Calculations on Al on Hf's site next to N on O's site in HfZrO4 in Pc (polar orthorhombic phase, Hf and Zr in alternate (001) planes, charge +3, spin 1/2, on the O site with 2 Hf and 1 Zr at a mean 2.11 Å, about C1 symmetry, nucleus: O with 1 N at 1.34 Å and 2 Zr at 2.22 to 2.32 Å, 1.34 Å from the atom with the most spin) with PBEsol on HSE06 geometries yield an isotropic ¹⁷O hyperfine constant A_iso of -6.17 MHz, an anisotropic part b of the ¹⁷O hyperfine interaction (A∥ = a_iso + 2b) of -22.6 MHz, an eQV_zz/h at the ¹⁷O nucleus of -12.0 MHz and a spin density integrated over the atom's Voronoi cell of 0.133 electrons.
Calculations on the point defect Re(Ga) in beta-Ga2O3 (charge +1, spin 3/2, on the Ga site with 6 O at a mean 2.00 Å, about Cs symmetry, nucleus: O with 2 Ga at 1.86 to 1.98 Å and 1 Re at 2.00 Å, 2.0 Å from the atom with the most spin, mean of 2 alike) with PBEsol on HSE06 geometries yield an isotropic ¹⁷O hyperfine constant A_iso of -1.43 MHz, an anisotropic part b of the ¹⁷O hyperfine interaction (A∥ = a_iso + 2b) of -3.61 MHz, an eQV_zz/h at the ¹⁷O nucleus of 4.78 MHz and a spin density integrated over the atom's Voronoi cell of 0.136 electrons.
With r2SCAN on HSE06 geometries, we obtain for the Zn(Al)–Vac(Al) complex in alpha-Al2O3 (charge -1, spin 3/2, about C1 symmetry, nucleus: O with 3 Al at 1.87 to 1.94 Å, with the most spin) (remark: the ground state is unsure; in a test radical the isotropic part was over 25% off the all-electron value) an isotropic ¹⁷O hyperfine constant A_iso of -30.1 MHz and an anisotropic part b of the ¹⁷O hyperfine interaction (A∥ = a_iso + 2b) of -36.8 MHz.
With r2SCAN on HSE06 geometries, we obtain for Al on Zr's site next to a vacancy of O in monoclinic ZrO2 in P21/c (charge 0, spin 1/2, on the O site with 3 Zr at a mean 2.09 Å, about C1 symmetry, nucleus: O with 4 Zr at 2.16 to 2.28 Å, 2.23 Å from the atom with the most spin) (remark: in a test radical the isotropic part was over 25% off the all-electron value) an isotropic ¹⁷O hyperfine constant A_iso of -7.47 MHz and an anisotropic part b of the ¹⁷O hyperfine interaction (A∥ = a_iso + 2b) of -1.50 MHz.